{"compound": "Hf2MoRu", "space_group": "P4/mmm, tetragonal", "method": "DFT-r2SCAN", "E_f [eV per atom]": -0.4}
{"compound": "RaNi4O8", "space_group": "R-3m", "method": "r2SCAN+U", "E_f [eV per atom]": -1.2}